Computed values

Pt_5 on NH-terminated TiN(111), NH filling every site of the next N layer, lowest form found, unreacted with the surface by PBEsol (remark: the same calculation in r2SCAN+rVV10 missed its lab check; a larger cell may hold a lower, longer shape; rests on an intact structure that is metastable against reacting with the surface; an idealized termination) → energy per atom to break the cluster up completely into isolated adatoms on the surface 1.56 eV, energy to remove one atom from the cluster as an isolated adatom 1.96 eV, E_form per atom (vs. bulk metal) 2.21 eV, binding energy relative to separate adsorbed clusters of 3 and 2 atoms (positive if bound) 3.03 eV
Pd_2 on fully CH3-terminated Si(111) (one CH3 on each top Si atom), lowest form found, unreacted with the surface by PBEsol (remark: the same calculation in r2SCAN+rVV10 missed its lab check; may include a change of the surface itself; an atom lies within the surface; includes the cost of raising sunken adatoms to the surface; a lower flat form between the capping groups may have been missed; a much lower form may have been missed; rests on an intact structure that is metastable against reacting with the surface; a lower structure may have been missed; a cluster reacted with the surface in this method; the heaped form may be barely stable, or a saddle) → energy per atom to break the cluster up completely into isolated adatoms on the surface -1.83 eV, energy to remove one atom from the cluster as an isolated adatom -3.66 eV